single Mn adatom at an A step (with a square microfacet) of Zn(0001); transition-state theory on r2SCAN+rVV10 (remark: this method missed its lab check on barriers; the adatom is metastable, as it's lower once it enters or rearranges the surface); rate constant k(25 °C) per path for descent of the step by hopping 3e+10 s⁻¹; rate constant k(100 °C) per path for descent of the step by hopping 8.7e+10 s⁻¹; rate constant k(250 °C) per path for descent of the step by hopping 2.9e+11 s⁻¹
single Zn adatom at an A step (with a square microfacet) of Ag(111); transition-state theory on r2SCAN+rVV10 (remark: this method missed its lab check on barriers; a lower route may have been missed); rate constant k(25 °C) per path for descent of the step by hopping 1.8e+09 s⁻¹; rate constant k(100 °C) per path for descent of the step by hopping 7.4e+09 s⁻¹; rate constant k(250 °C) per path for descent of the step by hopping 3.7e+10 s⁻¹; rate constant k(400 °C) per path for descent of the step by hopping 9.1e+10 s⁻¹